orthorhombic CuP₄S₃Br (Cmce, orthorhombic) / HSE06 / calculated lowest direct bandgap: 2.74 eV / calculated band gap including spin-orbit coupling: 2.65 eV
trigonal Ta₂Nb₃Mo₄ (P3̄m1, trigonal) / r2SCAN / average Ta Bader charge: 0.42 e / average Nb Bader charge: 0.50 e / average Mo Bader charge: -0.59 e
orthorhombic NbMn₂B₄ (Immm, orthorhombic) / r2SCAN / bulk modulus K: 254 GPa
rhombohedral K₃CeAc₃O₈ (R3̄m, rhombohedral) / r2SCAN / electron DOS effective mass: 35 m0 / conduction-band effective DOS at 300 K: 5.1e+21 per cm³ / gap to the next-higher conduction band: 0.23 eV / effective hole mass: 2.3 m0 / density of states effective mass of holes: 4.9 m0 / VB effective density of states at 300 K: 2.7e+20 per cm³